{"compound": "SnCdTl2S4", "space_group": "I-42m, no. 121", "method": "r2SCAN+rVV10", "electron density-of-states effective mass [m_0]": 0.48, "Nc at 300 K [cm^-3]": 8.3e+18, "ΔE to next CB [eV]": 1.33, "effective mass of a hole (m*h) [m_0]": 0.59, "hole DOS mass mdh [m_0]": 0.71, "NV (300 K) [cm^-3]": 1.5e+19}
{"compound": "β-tellurium(I) iodide", "method": "r2SCAN+rVV10", "electron density-of-states effective mass [m_0]": 0.72, "Nc at 300 K [cm^-3]": 1.5e+19, "ΔE to next CB [eV]": 0.06, "effective mass of a hole (m*h) [m_0]": 1.3, "hole DOS mass mdh [m_0]": 2.4, "NV (300 K) [cm^-3]": 9.5e+19}
{"compound": "V2AmGdO8", "space_group": "I-4m2, no. 119", "method": "r2SCAN meta-GGA", "electron density-of-states effective mass [m_0]": 24, "Nc at 300 K [cm^-3]": 2.9e+21, "energy separation to the next conduction band of the same spin [eV]": 0.57, "effective mass of a hole (m*h) [m_0]": 31, "hole DOS mass mdh [m_0]": 14, "NV (300 K) [cm^-3]": 1.3e+21}
{"compound": "Mn5Li5O12", "space_group": "C2/m, no. 12", "method": "r2SCAN+U", "electron density-of-states effective mass [m_0]": 6.1, "Nc at 300 K [cm^-3]": 3.8e+20, "energy separation to the next conduction band of the same spin [eV]": 0.13, "effective mass of a hole (m*h) [m_0]": 9.4, "hole DOS mass mdh [m_0]": 8.9, "NV (300 K) [cm^-3]": 6.7e+20}
{"compound": "Na2KAt3", "space_group": "I4/mmm, no. 139", "method": "r2SCAN+rVV10", "electron density-of-states effective mass [m_0]": 0.23, "Nc at 300 K [cm^-3]": 2.8e+18, "ΔE to next CB [eV]": 1.72, "effective mass of a hole (m*h) [m_0]": 1.9, "hole DOS mass mdh [m_0]": 3.2, "NV (300 K) [cm^-3]": 1.5e+20}
{"compound": "C15H16O4S", "space_group": "P-1, no. 2", "method": "r2SCAN+rVV10", "electron density-of-states effective mass [m_0]": 9.5, "Nc at 300 K [cm^-3]": 7.3e+20, "ΔE to next CB [eV]": 0.04, "effective mass of a hole (m*h) [m_0]": 23, "hole DOS mass mdh [m_0]": 13, "NV (300 K) [cm^-3]": 1.2e+21}
{"compound": "Ag6Se2S", "space_group": "C2/c", "method": "r2SCAN meta-GGA", "electron density-of-states effective mass [m_0]": 0.38, "Nc at 300 K [cm^-3]": 5.8e+18, "ΔE to next CB [eV]": 0.45, "effective mass of a hole (m*h) [m_0]": 0.42, "hole DOS mass mdh [m_0]": 0.49, "NV (300 K) [cm^-3]": 8.7e+18}
{"compound": "Rb2PtI6O18", "space_group": "R-3, no. 148", "method": "r2SCAN meta-GGA", "electron density-of-states effective mass [m_0]": 21, "Nc at 300 K [cm^-3]": 2.5e+21, "ΔE to next CB [eV]": 0.00, "effective mass of a hole (m*h) [m_0]": 7.1, "hole DOS mass mdh [m_0]": 14, "NV (300 K) [cm^-3]": 1.3e+21}